## carbon dangling bond with three silicon back bonds near the interface between SiO2 and the polar surfaces of 4H-SiC, 0.8 Å into the 4H-SiC from interface 2, the C face, (000-1), of 4H-SiC against SiO2, total charge +1, reaction: C-F → bare C + F in a nearby bond
HSE results
remark: one path at one site in one model; a doubtful saddle; an unconfirmed saddle; not checked against measurements
reverse barrier: 0.55 eV

## clean Ge(001)-2×1, reaction Si2H6(g) → Si2H5* + H* (dissociative adsorption; Si2H5 goes to the Ge atom and H to the B atom) at the two atoms of one dimer (bare Ge and bare B), 2.56 nm² cell
r2SCAN+rVV10 results
remark: this method missed its lab check on barriers; a barrierless path may exist; one fragment hasn't reached its own site; other bonds change too
reverse barrier: 0.46 eV

## GaN(0001) with F:Ga(top) = 3:4, etch step *GaF2 + HF(g) → *GaF2-F + H (on 1 N) (HF splitting its H-F bond), 1.05 nm² cell
rev-vdW-DF2//r2SCAN+rVV10 results
remark: not checked against measurements; other bonds change too; the polar slab has an unscreened field; the product isn't quite the equation's
reverse barrier: 0.57 eV

## hydroxylated ZnO (wurtzite) (0001), 5.6 bridging OH/nm^2, reaction O-H* + ZnMe2 → O-ZnMe* + CH4 (first ligand exchange), 1.08 nm² cell
ωB97M-V//r2SCAN+rVV10 results
remark: r2SCAN+rVV10 missed its lab check on barriers; a higher saddle may lie on the way; the polar slab has an unscreened field; the saddle covers only a later part of the step; the saddle covers only part of the step
reverse barrier (from the adsorbed products): 1.02 eV

## a Ge dangling bond (backed by two Si and one Ge) near the interface of SiO2 on relaxed Si0.25Ge0.75(001), 0.9 Å into the Si0.25Ge0.75 from interface 1, total charge 0, reaction: Ge-H + H′2 → Ge-H′ + HH′
r2SCAN+rVV10 results
remark: one path at one site in one model; the products have a lower arrangement; the same calculation in HSE06 missed its lab check
reverse barrier: 2.26 eV
reaction energy (final less initial state): 0.72 eV

## an N dangling bond (backed by two Si) near the interface of Si2N2O on Si(001), 3.2 Å into the amorphous Si2N2O from interface 2, total charge 0, reaction: N• + H2 → N-H + H
HISS results
remark: one path at one site in one model; only one step of a longer route, starting from an intermediate; not checked against measurements
reverse barrier: 1.16 eV

## α-quartz SiO2(0001) with 9.7 geminal silanols per nm², etch step (*O)2SiF2 + HCl(g) + NH3(g) → (*O)SiClF2 + *OH + NH3(g) (HCl breaking the Si-O back bond, with NH3 as the proton's relay), 1.44 nm² cell
r2SCAN+rVV10 results
remark: this method missed its lab check on barriers; a higher saddle may lie on the way; the saddle covers only a later part of the step; the saddle covers only part of the step
reverse barrier (from the adsorbed products): 0.20 eV

## β-Si3N4(0001) with 6.0 NH2 and 6.0 NH per nm², reaction N-H* + SiMe2Cl2 → N-SiMe2Cl* + HCl (first ligand exchange), 1.50 nm² cell
RPBE//r2SCAN+rVV10 results
remark: r2SCAN+rVV10 missed its lab check on barriers; other bonds change too
reverse barrier (from the adsorbed products): 1.22 eV
overall barrier (largest rise from any state to a later one, desorption included): 1.43 eV

## oxygen vacancy near the a-HfO2/a-SiO2 interface (model 2), 1.2 Å into the amorphous SiO2 from interface 1, total charge 0, reaction: Si-Si + H2 → Si-H + H-Si
HISS results
remark: one path at one site in one model; an end point may not be fully relaxed; may include a change elsewhere in the stack; the path dips below its end; the products have a lower arrangement; not checked against measurements
reverse barrier: 2.21 eV
reaction energy (final less initial state): 0.41 eV

## uncovered TiN(100) surface, reaction RuCp2 → Ru(C5H5)* + C5H5* (dissociative adsorption), 1.16 nm² cell
r2SCAN+rVV10 results
remark: this method missed its lab check on barriers; a barrierless path may exist; a higher saddle may lie on the way; the saddle covers only a later part of the step; the saddle covers only part of the step
reverse barrier: 0.34 eV

## clean GaAs(001)-c(4×4)β, reaction NH3(g) → NH2* + H* (dissociative adsorption) at the two atoms of one dimer (bare As and bare As), the dimer is the middle one of its block, 1.28 nm² cell
RPBE//r2SCAN+rVV10 results
remark: r2SCAN+rVV10 missed its lab check on barriers; other bonds change too
reverse barrier: 0.49 eV

## bare GaP(110), etch step *GaF2 + F2(g) → *GaF2-F + F (on 1 P), where F is shared with Ga (F2 splitting its F-F bond; once the site has reacted with 2 F2), 1.25 nm² cell
HSE06-D3(BJ)//r2SCAN+rVV10 results
remark: not checked against measurements; a barrierless path may exist; a higher saddle may lie on the way; a lower path may exist; a surface atom is also pulled from its site; the molecule first splits at other atoms; the saddle covers only a later part of the step; the saddle covers only part of the step
reverse barrier: 0.08 eV

## Si dangling bond with two Si and one O back bonds near the Si(001)/Al2O3 interface, 0.6 Å into the Si from interface 1, the upper (001) face of Si against Al2O3, total charge +1, reaction: Si-H → bare Si + H in a nearby bond
HSE results
remark: one path at one site in one model; this method missed its lab check
reverse barrier: 0.73 eV

## bare monoclinic ZrO2(001), etch step *OH + *OH → *O + H2O(g) (H2O forming from OH and a neighbouring OH; once the site has reacted with 2 HCl), 1.07 nm² cell
r2SCAN+rVV10 results
remark: not checked against measurements; the initial surface may have a lower form; the product is barely a minimum; the surface is metastable, as it has a lower form
reverse barrier (from the adsorbed products): 0.01 eV

## near-interface Ga dangling bond with three As back-bonds at Al2O3/In0.5Ga0.5As(110), 1.2 Å into the In0.5Ga0.5As from interface 1, the upper (110) face of In0.5Ga0.5As against Al2O3, total charge -1, reaction: Ga-H + H in a bond of the channel → bare Ga + H2
HSE results
remark: one path at one site in one model; the atom ends bonded to another, not bare; the bonds that change differ from those named; not checked against measurements
reverse barrier: 1.02 eV
reaction energy (final less initial state): -0.11 eV

## Cl-terminated (-111) surface of monoclinic HfO2 with 9.2 Cl atoms per nm², ligand transfer Cl* + Hacac → acac* + HCl, which hands acac to a top Hf atom (originally bonded to 4 O and 3 Cl), 1.31 nm² cell
ωB97M-V//r2SCAN+rVV10 results
remark: r2SCAN+rVV10 missed its lab check on barriers; a far lower form of the product probably exists; a higher saddle may lie on the way; a lower path may exist; includes the strain of a crowded layer
reverse barrier (from the adsorbed products): 0.95 eV